We ran HSE06 on K2Ta2SeS3 (space group P3m1) (remark: doubtful: it includes the strain energy of another functional's geometry) and found that its E_form is -1.20 eV atom⁻¹.
We ran HSE06 on TiCoPtAl (space group I-4m2) and found that its E_form is -0.79 eV atom⁻¹.